First-principles data

crystal	symmetry	system	method	remark	result
RbZn₄As₃	P4/mmm	uniaxial strain ε = -0.8% along [110]	CHGNet 0.3.0+D3(BJ) (machine-learned potential)	-	ΔE vs. the undeformed cell 0.140 meV/atom; axial stress under uniaxial loading (tensile positive) -0.267 GPa
SnGe₃Si₈	P3m1	ε_biax = -1.2% in the (0001) plane	MACE-MPA-0 (machine-learned potential)	-	ΔE vs. the undeformed cell 3.295 meV/atom; average in-plane stress (tensile positive) -2.018 GPa
RbF	Fm3̄m	uniaxial strain ε = +2% along [110]	PBE	-	ΔE vs. the undeformed cell 0.989 meV/atom; axial stress under uniaxial loading (tensile positive) 0.693 GPa
MnFe2Ni3	P4/mmm	+0.5% biaxial strain in the (001) plane	MEAM (force field)	-	ΔE vs. the undeformed cell 0.551 meV/atom; average in-plane stress (tensile positive) 1.510 GPa
wurtzite InSb	P63mc	+0.75% uniaxial strain along [1-100]	r2SCAN	-	ΔE vs. the undeformed cell 0.364 meV/atom; axial stress under uniaxial loading (tensile positive) 0.439 GPa
Ti₂Sn₂S₇Se	P3m1	uniaxial strain ε = +2.4% along [11̄00]	PBE+D3(BJ)	-	ΔE vs. the undeformed cell 3.924 meV/atom; axial stress under uniaxial loading (tensile positive) 2.627 GPa
InGa₂Al₂As₅	Cm	uniaxial strain ε = -1% along [010]	PET-OMAD-S (machine-learned potential)	-	ΔE vs. the undeformed cell 0.724 meV/atom; axial stress under uniaxial loading (tensile positive) -0.938 GPa
BiSb3Se3Te3	-	sheet, +3% uniaxial strain in its plane, at right angles to a shortest lattice vector, other dimensions held	MACE-MPA-0+D3(BJ) (machine-learned potential)	-	ΔE vs. the undeformed cell 4.122 meV/atom; 2D uniaxial stress σ (positive in tension) 1.407 N/m
LiPt₂Sn	P6₃/mmc	+1.5% biaxial (0001) strain at constant perpendicular cell length	r2SCAN	-	ΔE vs. the undeformed cell 7.597 meV/atom; average in-plane stress (tensile positive) 4.523 GPa
ordered CdSe₀.₅Te₀.₅	P3m1	ε_biax = -1.5% in the (112̄0) plane	LDA	-	ΔE vs. the undeformed cell 3.108 meV/atom; average in-plane stress (tensile positive) -0.988 GPa
ordered In₀.₅Al₀.₅N	P3m1	ε_biax = -1.5% in the (0001) plane	SevenNet-0 (machine-learned potential)	-	ΔE vs. the undeformed cell 6.309 meV/atom; average in-plane stress (tensile positive) -5.182 GPa
Hg₃AsSe₄I	P6₃mc	shear strain of +2.25% between the [11̄00] and [112̄0] directions	PBE+D3(BJ)	-	ΔE vs. the undeformed cell 0.863 meV/atom; shearing stress 0.433 GPa
Pb₂TiNbO₆	P4/mmm	uniaxial strain ε = -1.5% along [110]	PW91	doubtful	ΔE vs. the undeformed cell 1.506 meV/atom
ZnSiO₃	Imm2	uniaxial [100] strain of +2.4%, laterally clamped	rigid-ion Morse (force field)	-	ΔE vs. the undeformed cell 5.482 meV/atom; axial stress under uniaxial loading (tensile positive) 7.716 GPa
SnGeSi2O8	Immm	-1% uniaxial strain along [100]	CHGNet 0.3.0 (machine-learned potential)	-	ΔE vs. the undeformed cell 0.960 meV/atom; axial stress under uniaxial loading (tensile positive) -3.279 GPa
Cu₆Ir₃Pt	P6̄m2	ε_biax = -1.2% in the (0001) plane	PET-OMAD-S (machine-learned potential)	-	ΔE vs. the undeformed cell 5.554 meV/atom; average in-plane stress (tensile positive) -5.899 GPa
K₂Mn₂O₃	P2₁/c	ε_biax = -1.5% in the (100) plane	PET-OMat-S (machine-learned potential)	-	ΔE vs. the undeformed cell 2.263 meV/atom; average in-plane stress (tensile positive) -1.431 GPa
Fe₃Ni₂	C2/m	ε_biax = -1.2% in the (100) plane	EAM (force field)	doubtful: this method may have relaxed the cell to another structure than the given one	ΔE vs. the undeformed cell 2.918 meV/atom; average in-plane stress (tensile positive) -3.317 GPa
Mg₅ZnO₆	C2/m	+2.4% biaxial (001) strain at constant perpendicular cell length	PET-OMAD-S (machine-learned potential)	-	ΔE vs. the undeformed cell 11.97 meV/atom; average in-plane stress (tensile positive) 7.798 GPa
VP2O7	P21	+2.4% biaxial strain in the (100) plane, other dimensions held	SevenNet-0 (machine-learned potential)	-	ΔE vs. the undeformed cell 4.881 meV/atom; average in-plane stress (tensile positive) 2.653 GPa
Y₂VPO₈	I4̄m2	-3% biaxial (001) strain at constant perpendicular cell length	PBEsol	-	ΔE vs. the undeformed cell 24.62 meV/atom; average in-plane stress (tensile positive) -10.98 GPa
wurtzite InN	P63mc	-0.5% uniaxial strain along [0001]	GFN1-xTB (tight binding)	-	ΔE vs. the undeformed cell 0.136 meV/atom; axial stress under uniaxial loading (tensile positive) -0.510 GPa
ordered Ga₀.₅Al₀.₅As	Cm	uniaxial strain ε = -0.8% along [100]	MACE-MPA-0+D3(BJ) (machine-learned potential)	-	ΔE vs. the undeformed cell 0.537 meV/atom; axial stress under uniaxial loading (tensile positive) -0.942 GPa
Sc2GeHfO7	Cm	+2% biaxial strain in the (001) plane	r2SCAN	-	ΔE vs. the undeformed cell 7.198 meV/atom; average in-plane stress (tensile positive) 4.444 GPa